Task: estimate the PBEsol on r²SCAN+rVV10 geometries result for perovskite SrZrO₃ with 1 Sc and 1 Ta both substituting for Zr per 8 formula units (most stable configuration found, fully relaxed, P-1 symmetry, pseudocubic a ≤ b ≤ c) (remark: not checked against measurements).
Answer: average BEC of Ta along a 6.76 e, mean Born charge of tantalum in the b direction 7.05 e, mean Ta Born charge Z* parallel to the c axis 7.19 e, average BEC of Sc along a 4.51 e, mean Born charge of scandium in the b direction 4.61 e and mean Sc Born charge Z* parallel to the c axis 4.67 e